DFT results

Task: estimate the HSE06 on r2SCAN geometries result for an In atom (bonded to 5 O; 3.01 Å from the defect) at interstitial H (charge -1; as a hydroxyl; nearest metals Ga at 2.6 Å, Ga at 2.6 Å, Ga at 2.8 Å, Ga at 2.8 Å and In at 3.0 Å) in amorphous In-Ga oxide (In:Ga = 1:5) (remark: such values missed their lab check, which had only other elements; a learned potential made the glass; the structure isn't a minimum in HSE06; metals trap two of the electrons, and in HSE06 such forms are almost never as stable as charge +1; includes a lasting rearrangement of the glass; the sign means little, as η is near 1).
Answer: quadrupole coupling C_Q of ¹¹⁵In -74 MHz

Q: What does LAK on r2SCAN geometries give for an In atom (bonded to 5 O and 1 H; to 5 O without the defect; 2.25 Å from the defect) at an O vacancy with one H 2.9 Å away (charge -1; as H on metal; the missing O was bonded to 2 In, 1 Ga and 1 Zn; the metals nearest to the vacant site are Ga at 1.4 Å, In at 2.0 Å, In at 2.2 Å, Zn at 2.4 Å and Ga at 3.2 Å) in amorphous In-Ga-Zn oxide (In:Ga:Zn = 3:1:1) (remark: such values missed their lab check, which had only other elements; a learned potential made the glass; the structure isn't a minimum in HSE06; it may ionize in a larger cell; metals trap two of the electrons, and in HSE06 such forms are almost never as stable as charge +1; the sign means little, as η is near 1)?
A: The quadrupole coupling C_Q of ¹¹⁵In is 244 MHz.

Task: estimate the r2SCAN result for an In atom (bonded to 6 O and 1 H; to 6 O without the defect; 1.96 Å from the defect) at interstitial H (charge -1; as H on metal; nearest metals In at 1.7 Å, In at 2.0 Å, In at 3.1 Å, In at 3.5 Å and Ga at 3.7 Å) in amorphous indium gallium zinc oxide with an atomic ratio of In:Ga:Zn = 10:1:1 (remark: such values missed their lab check, which had only other elements; a learned potential made the glass; usually not the lowest form at this charge).
Answer: quadrupole coupling C_Q of ¹¹⁵In 141 MHz and field-gradient asymmetry η 0.89

Task: estimate the HSE06 on r2SCAN geometries result for an In atom (bonded to 6 O; 2.64 Å from the defect) at interstitial H (charge +1; as a hydroxyl; nearest metals Ga at 2.5 Å, In at 2.6 Å, Ga at 2.7 Å, In at 2.9 Å and Ga at 2.9 Å) in amorphous indium gallium zinc oxide with an atomic ratio of In:Ga:Zn = 2:3:1 (remark: such values missed their lab check, which had only other elements; a learned potential made the glass; the sign means little, as η is near 1).
Answer: quadrupole coupling C_Q of ¹¹⁵In -363 MHz

Q: What does r2SCAN give for an In atom (bonded to 4 O; 3.32 Å from the defect) at interstitial H (charge +1; as a hydroxyl; nearest metals In at 2.6 Å, In at 2.8 Å, In at 2.9 Å, In at 2.9 Å and In at 3.1 Å) in amorphous In-Zn oxide (In:Zn = 5:1) (remark: such values missed their lab check, which had only other elements; a learned potential made the glass)?
A: The quadrupole coupling C_Q of ¹¹⁵In is 185 MHz and the field-gradient asymmetry η is 0.62.

Q: What does HSE06 on r2SCAN geometries give for an In atom (neighbours O at 2.05, 2.06, 2.10, 2.18 and 2.27 Å; nearest metal Ga at 3.25 Å; 2.58 Å from the defect) at interstitial H (charge +1; as a hydroxyl; nearest metals Ga at 2.4 Å, In at 2.6 Å, Ga at 3.1 Å, Ga at 3.2 Å and In at 3.2 Å) in amorphous In-Ga oxide (In:Ga = 1:2) (remark: such values missed their lab check, which had only other elements; a learned potential made the glass; includes a lasting rearrangement of the glass)?
A: The quadrupole coupling C_Q of ¹¹⁵In is 229 MHz and the field-gradient asymmetry η is 0.41.

Task: estimate the r2SCAN result for an In atom (neighbours O at 2.10, 2.10, 2.12, 2.24 and 2.26 Å; nearest metal Ga at 3.18 Å; 2.59 Å from the defect) at interstitial H (charge +1; as a hydroxyl; nearest metals In at 2.6 Å, In at 2.6 Å, In at 2.8 Å, Ga at 2.8 Å and Ga at 3.0 Å) in indium gallium oxide (amorphous, 2 In per 1 Ga) (remark: such values missed their lab check, which had only other elements; a learned potential made the glass).
Answer: quadrupole coupling C_Q of ¹¹⁵In -217 MHz and field-gradient asymmetry η 0.23

Task: estimate the r2SCAN result for an In atom (bonded to 6 O; 2.90 Å from the defect) at an O vacancy with one H 3.5 Å away (charge -1; as H on metal; the missing O was bonded to 2 In and 1 Ga; the metals nearest to the vacant site are In at 1.7 Å, In at 1.8 Å, In at 2.1 Å, In at 3.0 Å and In at 3.6 Å) in amorphous In-Ga-Zn oxide (In:Ga:Zn = 4:1:1) (remark: such values missed their lab check, which had only other elements; a learned potential made the glass; it may ionize in a larger cell; metals trap two of the electrons, and in HSE06 such forms are almost never as stable as charge +1; the sign means little, as η is near 1).
Answer: quadrupole coupling C_Q of ¹¹⁵In 135 MHz and field-gradient asymmetry η 0.92